First-principles data

With r²SCAN, we obtain for ε-AuSn$_{2}$ an interband part of Im ε(ω) at a photon energy of 0.5 eV of 91, an interband part of Im ε(ω) at a photon energy of 0.75 eV of 75, an interband part of Im ε(ω) at a photon energy of 1 eV of 75, an interband part of Im ε(ω) at a photon energy of 1.25 eV of 56, an interband part of Im ε(ω) at a photon energy of 1.5 eV of 43 and an interband part of Im ε(ω) at a photon energy of 2 eV of 36. With r²SCAN, we obtain for orthorhombic Ca$_{7}$Pd$_{2}$Ag$_{2}$ (#44) an interband part of Im ε(ω) at a photon energy of 0.5 eV of 68, an interband part of Im ε(ω) at a photon energy of 0.75 eV of 41, an interband part of Im ε(ω) at a photon energy of 1 eV of 39, an interband part of Im ε(ω) at a photon energy of 1.25 eV of 28, an interband part of Im ε(ω) at a photon energy of 1.5 eV of 17 and an interband part of Im ε(ω) at a photon energy of 2 eV of 6.6. Calculations on Y4MgZn3 (Pmmm) with r²SCAN yield an interband part of Im ε(ω) at a photon energy of 3 eV of 13 and an interband part of Im ε(ω) at a photon energy of 5 eV of 4.6. With r²SCAN, we obtain for Y2PdZn (P4/mmm) an interband part of Im ε(ω) at a photon energy of 3 eV of 7.0 and an interband part of Im ε(ω) at a photon energy of 5 eV of 8.2.